Calculated properties

GaAs:N (F-43m, N_N = 3.4×10²⁰ cm⁻³, 1.56% of As sites) (periodic charge-neutral doping, pristine r2SCAN lattice constants, SOC not included) was studied in TASK on r2SCAN geometries (remark: not checked against measurements; the conduction band edge is ill-defined), where its energy shift on doping of the lowest component of the split conduction band minimum equals -0.535 eV, its spectral weight of the lowest level formed by splitting of the conduction band edge E$_{c}$ equals 42 %, its doping-induced shift of the second-lowest level of the split conduction band edge equals 0.188 eV and its spectral weight of the second-lowest level of the split conduction band edge equals 49 %.
The reaction Si-O + NH3 → Si-NH2 + H-O of one molecule with one Si-O bond in Al$_{2}$SiO$_{5}$ (amorphous) (3-bond average, typical sites) was studied in r2SCAN+rVV10 (remark: barely checked against measurements; a learned potential made the glass; probably about 0.2 eV too low, to judge by coupled cluster on molecules; the search is unsure in glasses with a metal; at some sites the attacked bond doesn't fully break; at some sites a higher saddle may lie on the way), where its transition-state energy relative to the gas-phase molecule and pristine glass equals 2.16 eV.
Within PBEsol + Boltzmann transport with a constant relaxation time, Hf3Ge2 (P4/mbm) (r2SCAN structure) (remark: the same calculation in r2SCAN missed its lab check on Hall coefficients for a constant mean free path; a component's sign depends on the scattering that is assumed) is found to have a low-field Hall coefficient R$_{0}$ for H ∥ a at T = 295 K of 0.949 ×10⁻¹⁰ m³/C, a R$_{H}$ (ordinary, B → 0, B ∥ c, T = 295 K, negative if electron-like) of 2.66 ×10⁻¹⁰ m³/C and an orientation-averaged normal Hall coefficient at 295 K (low field, negative for n-type conduction) of 1.52 ×10⁻¹⁰ m³/C.
Within ωB97M-V//ωB97X-D3(BJ), gaseous HfCpCl2⁻ (anion of: dichloro(cyclopentadienyl)hafnium) (remark: a ground state's spin is unsure) is found to have a ground-state multiplicity of 1.
Within PBE0-D3(BJ)/SMD//B3LYP-D4, the aqueous NbO(OH)2-ONbO(OH)2 + HF + H3O⁺ reaction (Nb–O cleavage, Nb2O5 cluster model) (3 further explicit waters, etchant at 1 mol/L, its parts already together, a path on which the metal first binds the new group) (remark: this method missed its lab check; includes the metal's uptake of water; the metal may hold too few waters; forms with a further bridge, which can be much lower, were left out) is found to have a free energy of the pre-reaction complex with respect to the isolated reactants at 25 °C of -14.2 kJ/mol, a Gibbs free energy of the first transition state (Nb-F bond formation and H transfer) relative to the separated reactants at 25 °C of 14.4 kJ/mol, a Gibbs energy with respect to the infinitely separated reactants of the intermediate with the bond intact and a new group other than water coordinated to the metal at 25 °C of -38.9 kJ/mol, a ΔG of TS2 vs. separated reactants (Nb–O cleavage, 25 °C) of -13.5 kJ/mol and a G(product complex) − G(separated reactants) at 25 °C of -34.7 kJ/mol.
Within r2SCAN + T-matrix and Boltzmann transport, F on P's site in zinc-blende GaP (F-43m) (charge +2, F relaxed off the site, no free-carrier scattering) (remark: this method missed its lab check on dopants that give free carriers; the defect's scattering is probably a little low) is found to have a defect concentration giving Δκ$_{L}$/κ$_{L}$,0 = −10% at 300 K of 1e+18 cm⁻³ and a defect concentration giving Δκ$_{L}$/κ$_{L}$,0 = −50% at 300 K of 1.9e+19 cm⁻³.
Within optB88-vdW//rev-vdW-DF2, the reaction Zn(C2H5)(dmap)* → Zn(C2H5)* + dmap* on Cu(111) (dmap: 1-dimethylamino-2-propoxide) (remark: the same calculation in rev-vdW-DF2 missed its lab check; DFT didn't follow the whole path) is found to have a transition-state energy relative to the adsorbed reactant of 0.27 eV and a transition-state energy relative to the gas-phase reactant of -1.41 eV.
Within ωB97M-V//ωB97X-D3(BJ), gaseous Ta(NtBu)Cl⁻ (anion of: (tert-butylimido)chlorotantalum) is found to have a ground-state multiplicity of 2.